DFT results

## barium strontium manganese sulfide (BaSrMnS₃) [No. 62]
r2SCAN+rVV10 and HSE06 results
electronic permittivity: 4.82
ionic permittivity: 5.92
refractive index: 2.20
birefringence: 0.006
reflectance below the gap: 0.140
electronic polarisability: 20.3 Å³ per formula unit

## FeAsP [No. 31]
DFT-r2SCAN results
non-polar reference's energy above the crystal: 563 meV/atom

## Na₄GeO₄ [No. 2], 600 K
DFT-r2SCAN results
lattice thermal conductivity within one 100 nm grain (a): 1.8 W/(m K)
lattice thermal conductivity within one 100 nm grain (b): 1.8 W/(m K)
lattice thermal conductivity within one 100 nm grain (c): 1.8 W/(m K)

## BiTeSe₃ [No. 11], electron carriers
HSE06+SOC results
Seebeck coefficient at 900 K (doping 1e+18 per cm³): -3 μV/K
Seebeck coefficient at 900 K (doping 1e+19 per cm³): -3 μV/K
Seebeck coefficient at 900 K (doping 1e+20 per cm³): -3 μV/K
Seebeck coefficient at 900 K (doping 1e+21 per cm³): -4 μV/K